Calculated properties

Task: estimate the HSE06 result for the (V_O + Y_Hf) complex in monoclinic HfO2 (at the O site with 3 Hf neighbors (average distance 2.08 Å), spin moment 1 μB in the 0 charge state and 0 μB in the -1 charge state) (remark: such energies were too low in their lab check).
Answer: vertical transition energy for radiative electron capture, initial charge state 0 0.27 eV and optical ionization energy (vertical) for electron detrapping from charge -1 2.13 eV

Task: estimate the r2SCAN molecular dynamics result for one impact of a neutral 15 eV Ar atom on clean Si0.5Ge0.5(100) with the p(2×2) buckled-dimer reconstruction (incident along the normal, aimed at a point 0.1 Å from the highest atom, which is Ge, on a line that passes 0.09 Å from Ge at the top and 1.84 Å from Ge 1.7 Å below the top, slab at 0 K) (remark: the slab is thin for this impact; one trajectory, not a mean).
Answer: maximum depth d_max of Ar below the topmost host atom (negative above it) -1.39 Å

Q: What does HSE06 ΔSCF on r2SCAN+rVV10 geometries give for a Cl atom (no bond to the surface; accepting 3 H bonds from O) of reacted ZrCl4 (split into Cl3Zr (on O) and Cl (with no bond to the surface)) on Si(111) with a full monolayer of OH in on-top sites (coverage = 0.87/nm2) (remark: not checked against measurements; an idealized termination; other products may be lower)?
A: The Cl 2p3/2 BE shift (reference: Cl attached to Zr in ZrCl4 vapor) is -4.01 eV.

Task: estimate the r²SCAN result for amorphous indium gallium zinc oxide (In:Ga:Zn = 2:1:3 in atomic ratio) with interstitial oxygen (at a site where it rests at charge 0 as a peroxide ion, with O bonded to Ga at 1.91 Å, In at 2.38 Å, and O bonded to Zn at 2.01 Å, Zn at 2.02 Å, Zn at 2.15 Å) (remark: a learned potential made the glass; not checked against measurements, and a related check on crystals missed; a single hole may be bound too weakly; one site in one model; includes a lasting rearrangement of the glass).
Answer: double acceptor level (-1/-2) below E_c 0.81 eV and double acceptor level (-1/-2) above E_v 0.19 eV